First-principles data

| compound | symmetry | method | computed band gap [eV] |
|---|---|---|---|
| hexagonal Mo1 P2 Se2 | #194 | hybrid DFT (HSE06) | 1.1 |